crystal & symmetry & method & result \\
\hline
VPd6Cu & P4/mmm, #123 & DFT (r2SCAN) & vanadium 3d density of states at the Fermi energy per eV per vanadium atom 1.14; palladium 4d density of states at the Fermi energy per eV per palladium atom 0.89; copper 3d density of states at the Fermi energy per eV per copper atom 0.28 \\
C26H24Cl2N8NiO10S2 & P-1 & r2SCAN+rVV10 & electron density-of-states effective mass 8.9 m0; N_c at 300 K 6.7e+20 cm⁻³; energy separation to the next conduction band of the same spin 0.10 eV; energy offset to the CBM of the other spin channel 0.01 eV; DOS effective mass m*_DOS (holes) 13 m0; effective density of states in the valence band at 300 K 1.1e+21 cm⁻³ \\
CsGa3S5 & P21/c & r2SCAN+rVV10 & average partial charge on cesium by Bader partitioning 0.84 e; average partial charge on gallium by Bader partitioning 1.31 e; average partial charge on sulfur by Bader partitioning -0.96 e \\
MnN2F4 & C2/m, #12 & r2SCAN+U+rVV10 & volume 14.0 Å³/atom \\